| Compound | Space group | Theory | DOS within ~0.2 eV of E_F [states/eV per atom] |
|---|---|---|---|
| Ag2 Al1 Ni3 | C2/m | rSCAN | 0.463 |